* Mo2CoB2 [Immm], r2SCAN structure, axes a < b < c: r2SCAN with spin–orbit coupling ballistic conductance per unit area across the (111) plane 0.719 ×10¹⁵ S/m²
* B1 zirconium(III) nitride, r2SCAN structure: r2SCAN with spin–orbit coupling ballistic conductance per unit area across the (001) plane 1.05 ×10¹⁵ S/m², ballistic conductance per unit area across the (110) plane 1.13 ×10¹⁵ S/m², ballistic conductance per unit area across the (111) plane 1.16 ×10¹⁵ S/m²
* yttrium tetraboride [#127], r2SCAN structure: r2SCAN with spin–orbit coupling ballistic conductance per unit area across the (001) plane 0.329 ×10¹⁵ S/m², ballistic conductance per unit area across the (100) plane 0.206 ×10¹⁵ S/m², ballistic conductance per unit area across the (110) plane 0.200 ×10¹⁵ S/m², ballistic conductance per unit area across the (101) plane 0.298 ×10¹⁵ S/m², ballistic conductance per unit area across the (111) plane 0.279 ×10¹⁵ S/m²
* Lu6Ni2Ga intermetallic [#71], r2SCAN structure, axes a < b < c: r²SCAN ballistic conductance per unit area across the (111) plane 0.231 ×10¹⁵ S/m²
* magnesium cobalt germanide MgCo6Ge6 [#191], r2SCAN structure: r²SCAN ballistic conductance per unit area across the (0001) plane 0.788 ×10¹⁵ S/m², ballistic conductance per unit area across the (10-10) plane 0.192 ×10¹⁵ S/m², ballistic conductance per unit area across the (11-20) plane 0.196 ×10¹⁵ S/m², ballistic conductance per unit area across the (10-11) plane 0.440 ×10¹⁵ S/m²
* tin niobium sulfide SnNb3S6 [#182], r2SCAN structure: GGA-PBEsol ballistic conductance per unit area across the (0001) plane 0.0594 ×10¹⁵ S/m², ballistic conductance per unit area across the (10-10) plane 0.254 ×10¹⁵ S/m², ballistic conductance per unit area across the (11-20) plane 0.254 ×10¹⁵ S/m², ballistic conductance per unit area across the (10-11) plane 0.241 ×10¹⁵ S/m²
* orthorhombic copper diselenide, r2SCAN structure, axes c < a < b: LAK ballistic conductance per unit area across the (111) plane 0.557 ×10¹⁵ S/m²
* lanthanum iridium silicide LaIrSi3 [#107], r2SCAN structure: GGA-PBEsol ballistic conductance per unit area across the (001) plane 0.373 ×10¹⁵ S/m², ballistic conductance per unit area across the (100) plane 0.374 ×10¹⁵ S/m², ballistic conductance per unit area across the (110) plane 0.384 ×10¹⁵ S/m², ballistic conductance per unit area across the (101) plane 0.390 ×10¹⁵ S/m², ballistic conductance per unit area across the (111) plane 0.384 ×10¹⁵ S/m²
* NbNiTe5 [Cmcm], r2SCAN structure, axes a < b < c: HSE (remark: without dispersion, so weakly bound layers or chains may lie too far apart) ballistic conductance per unit area across the (001) plane 0.194 ×10¹⁵ S/m², ballistic conductance per unit area across the (100) plane 0.281 ×10¹⁵ S/m², ballistic conductance per unit area across the (010) plane 0.0588 ×10¹⁵ S/m², ballistic conductance per unit area across the (110) plane 0.272 ×10¹⁵ S/m², ballistic conductance per unit area across the (101) plane 0.278 ×10¹⁵ S/m², ballistic conductance per unit area across the (011) plane 0.137 ×10¹⁵ S/m²
* anti-rutile dititanium nitride, r2SCAN structure: r²SCAN ballistic conductance per unit area across the (001) plane 0.818 ×10¹⁵ S/m², ballistic conductance per unit area across the (100) plane 0.427 ×10¹⁵ S/m², ballistic conductance per unit area across the (110) plane 0.423 ×10¹⁵ S/m², ballistic conductance per unit area across the (101) plane 0.739 ×10¹⁵ S/m², ballistic conductance per unit area across the (111) plane 0.691 ×10¹⁵ S/m²
* calcium nickel hydride CaNiH3 [#221], r2SCAN structure: HSE ballistic conductance per unit area across the (001) plane 0.447 ×10¹⁵ S/m², ballistic conductance per unit area across the (110) plane 0.554 ×10¹⁵ S/m², ballistic conductance per unit area across the (111) plane 0.600 ×10¹⁵ S/m²
* Sr2GeN2 [Cmce], r2SCAN structure, axes a < b < c: HSE (remark: its Fermi surface is small, so slight doping could change this greatly; this method found a gap on its coarse mesh, which may be false) ballistic conductance per unit area across the (001) plane 0.00882 ×10¹⁵ S/m², ballistic conductance per unit area across the (100) plane 0.0175 ×10¹⁵ S/m², ballistic conductance per unit area across the (010) plane 0.00473 ×10¹⁵ S/m², ballistic conductance per unit area across the (110) plane 0.0159 ×10¹⁵ S/m², ballistic conductance per unit area across the (101) plane 0.0165 ×10¹⁵ S/m², ballistic conductance per unit area across the (011) plane 0.00710 ×10¹⁵ S/m²
* Y3Os8B6 [Fmmm], r2SCAN structure, axes a < b < c: HSE ballistic conductance per unit area across the (111) plane 0.431 ×10¹⁵ S/m²
* CrB-type strontium monogermanide [#63], r2SCAN structure, axes c < a < b: GGA-PBEsol ballistic conductance per unit area across the (001) plane 0.286 ×10¹⁵ S/m², ballistic conductance per unit area across the (100) plane 0.201 ×10¹⁵ S/m², ballistic conductance per unit area across the (010) plane 0.127 ×10¹⁵ S/m², ballistic conductance per unit area across the (110) plane 0.199 ×10¹⁵ S/m², ballistic conductance per unit area across the (101) plane 0.262 ×10¹⁵ S/m², ballistic conductance per unit area across the (011) plane 0.273 ×10¹⁵ S/m²
* yttrium palladium silicide Y3Pd2Si3 [#63], r2SCAN structure, axes a < b < c: r2SCAN with spin–orbit coupling ballistic conductance per unit area across the (111) plane 0.261 ×10¹⁵ S/m²
* lutetium copper arsenide LuCuAs2 [#129], r2SCAN structure: LAK ballistic conductance per unit area across the (001) plane 0.0812 ×10¹⁵ S/m², ballistic conductance per unit area across the (100) plane 0.506 ×10¹⁵ S/m², ballistic conductance per unit area across the (110) plane 0.434 ×10¹⁵ S/m², ballistic conductance per unit area across the (101) plane 0.472 ×10¹⁵ S/m², ballistic conductance per unit area across the (111) plane 0.419 ×10¹⁵ S/m²
* hafnium palladium antimonide Hf2PdSb3 [#115], r2SCAN structure: GGA-PBEsol ballistic conductance per unit area across the (001) plane 0.194 ×10¹⁵ S/m², ballistic conductance per unit area across the (100) plane 0.474 ×10¹⁵ S/m², ballistic conductance per unit area across the (110) plane 0.416 ×10¹⁵ S/m², ballistic conductance per unit area across the (101) plane 0.447 ×10¹⁵ S/m², ballistic conductance per unit area across the (111) plane 0.407 ×10¹⁵ S/m²
* Li2MgIn intermetallic [#225]: r2SCAN with spin–orbit coupling (remark: not checked against measurements) ballistic conductance per unit area across the (001) plane 0.613 ×10¹⁵ S/m², ballistic conductance per unit area across the (110) plane 0.635 ×10¹⁵ S/m², ballistic conductance per unit area across the (111) plane 0.657 ×10¹⁵ S/m², mean ballistic G/A, averaged over all planes 0.637 ×10¹⁵ S/m²
* lithium lanthanum germanide LiLaGe2 [#62], r2SCAN structure, axes b < a < c: LAK ballistic conductance per unit area across the (001) plane 0.120 ×10¹⁵ S/m², ballistic conductance per unit area across the (100) plane 0.134 ×10¹⁵ S/m², ballistic conductance per unit area across the (010) plane 0.201 ×10¹⁵ S/m², ballistic conductance per unit area across the (110) plane 0.193 ×10¹⁵ S/m², ballistic conductance per unit area across the (101) plane 0.129 ×10¹⁵ S/m², ballistic conductance per unit area across the (011) plane 0.194 ×10¹⁵ S/m²
* Hg [Im-3m], r2SCAN structure: LAK (remark: the lattice has imaginary phonons at 295 K in one or more functionals) ballistic conductance per unit area across the (001) plane 0.253 ×10¹⁵ S/m², ballistic conductance per unit area across the (110) plane 0.269 ×10¹⁵ S/m², ballistic conductance per unit area across the (111) plane 0.270 ×10¹⁵ S/m²
* LaNi5P3 [Cmcm], r2SCAN structure, axes a < c < b: GGA-PBEsol ballistic conductance per unit area across the (001) plane 0.382 ×10¹⁵ S/m², ballistic conductance per unit area across the (100) plane 0.461 ×10¹⁵ S/m², ballistic conductance per unit area across the (010) plane 0.372 ×10¹⁵ S/m², ballistic conductance per unit area across the (110) plane 0.458 ×10¹⁵ S/m², ballistic conductance per unit area across the (101) plane 0.464 ×10¹⁵ S/m², ballistic conductance per unit area across the (011) plane 0.403 ×10¹⁵ S/m²
* LiRhAl2 intermetallic [#225], r2SCAN structure: GGA-PBEsol ballistic conductance per unit area across the (001) plane 0.903 ×10¹⁵ S/m², ballistic conductance per unit area across the (110) plane 0.886 ×10¹⁵ S/m², ballistic conductance per unit area across the (111) plane 0.898 ×10¹⁵ S/m²
* CaNiGeH [#129], r2SCAN structure: GGA-PBEsol ballistic conductance per unit area across the (001) plane 0.0838 ×10¹⁵ S/m², ballistic conductance per unit area across the (100) plane 0.619 ×10¹⁵ S/m², ballistic conductance per unit area across the (110) plane 0.596 ×10¹⁵ S/m², ballistic conductance per unit area across the (101) plane 0.565 ×10¹⁵ S/m², ballistic conductance per unit area across the (111) plane 0.570 ×10¹⁵ S/m²
* Cs4Au7Sn2 [R-3m], r2SCAN structure: GGA-PBEsol ballistic conductance per unit area across the (0001) plane 0.190 ×10¹⁵ S/m², ballistic conductance per unit area across the (10-10) plane 0.130 ×10¹⁵ S/m², ballistic conductance per unit area across the (11-20) plane 0.126 ×10¹⁵ S/m², ballistic conductance per unit area across the (10-11) plane 0.134 ×10¹⁵ S/m²
* rhodium boride Rh2B [#62], r2SCAN structure, axes b < a < c: HSE ballistic conductance per unit area across the (111) plane 0.602 ×10¹⁵ S/m²
* lanthanum ruthenium phosphide LaRu2P2 [#139], r2SCAN structure: r²SCAN ballistic conductance per unit area across the (001) plane 0.669 ×10¹⁵ S/m², ballistic conductance per unit area across the (100) plane 0.440 ×10¹⁵ S/m², ballistic conductance per unit area across the (110) plane 0.432 ×10¹⁵ S/m², ballistic conductance per unit area across the (101) plane 0.503 ×10¹⁵ S/m², ballistic conductance per unit area across the (111) plane 0.470 ×10¹⁵ S/m²
* SrAg5 [P6/mmm], r2SCAN structure: r2SCAN with spin–orbit coupling ballistic conductance per unit area across the (0001) plane 0.758 ×10¹⁵ S/m², ballistic conductance per unit area across the (10-10) plane 0.521 ×10¹⁵ S/m², ballistic conductance per unit area across the (11-20) plane 0.535 ×10¹⁵ S/m², ballistic conductance per unit area across the (10-11) plane 0.696 ×10¹⁵ S/m²
* K2SnBi intermetallic [#57], r2SCAN structure, axes c < a < b: r²SCAN (remark: without dispersion, so weakly bound layers or chains may lie too far apart) ballistic conductance per unit area across the (111) plane 0.117 ×10¹⁵ S/m²
* Rb4Au7Sn2 intermetallic [#166], r2SCAN structure: LAK ballistic conductance per unit area across the (0001) plane 0.200 ×10¹⁵ S/m², ballistic conductance per unit area across the (10-10) plane 0.147 ×10¹⁵ S/m², ballistic conductance per unit area across the (11-20) plane 0.145 ×10¹⁵ S/m², ballistic conductance per unit area across the (10-11) plane 0.149 ×10¹⁵ S/m²
* PdCu4 intermetallic [#84], r2SCAN structure: r²SCAN ballistic conductance per unit area across the (001) plane 0.832 ×10¹⁵ S/m², ballistic conductance per unit area across the (100) plane 0.736 ×10¹⁵ S/m², ballistic conductance per unit area across the (110) plane 0.741 ×10¹⁵ S/m², ballistic conductance per unit area across the (101) plane 0.762 ×10¹⁵ S/m², ballistic conductance per unit area across the (111) plane 0.741 ×10¹⁵ S/m²
* Y3Tl5 intermetallic [#63], r2SCAN structure, axes b < a < c: r2SCAN with spin–orbit coupling ballistic conductance per unit area across the (001) plane 0.252 ×10¹⁵ S/m², ballistic conductance per unit area across the (100) plane 0.294 ×10¹⁵ S/m², ballistic conductance per unit area across the (010) plane 0.257 ×10¹⁵ S/m², ballistic conductance per unit area across the (110) plane 0.275 ×10¹⁵ S/m², ballistic conductance per unit area across the (101) plane 0.267 ×10¹⁵ S/m², ballistic conductance per unit area across the (011) plane 0.268 ×10¹⁵ S/m²
* nickel antimonide Ni3Sb [#59], with the a axis shorter than b: GGA-PBEsol (remark: not checked against measurements) ballistic conductance per unit area across the (111) plane 0.889 ×10¹⁵ S/m², mean ballistic G/A, averaged over all planes 0.862 ×10¹⁵ S/m²